With RPBE//r²SCAN+rVV10, we obtain for the reaction Co(hfac)* + Hhfac(g) → Co(hfac)2* + H* (on O) at a top Co atom (originally bonded to 5 O) on (100)-oriented CoO with a clean surface (1.42 nm² surface cell) (remark: not checked against measurements; crowded by its periodic images) an energy change on ligand uptake of -0.49 eV.
With r²SCAN ΔSCF on r²SCAN+rVV10 geometries, we obtain for an O atom (in C2H6O2Sb; bonded to C and Sb; accepting an H bond from O) of the adsorbed product of the step O-Sb(OEt)2* + H2O → O-Sb(OH)(OEt)* + EtOH (earlier: Sb(OEt)3 binds at O-H and loses OEt as EtOH) on SiO2(101) (α-cristobalite, single SiOH: 4.9 nm⁻²) (adsorption density 0.61 nm⁻²) (remark: not checked against measurements; the product may have lower forms; less sure, as electrons probably drifted into a level that the hole pulls down) a core-level O 1s binding-energy shift (relative to O bonded to C and Sb in gaseous Sb(OEt)3) of 0.67 eV and a final-state (screening) part of the O 1s shift (relative to O bonded to C and Sb in gaseous Sb(OEt)3) of -0.62 eV.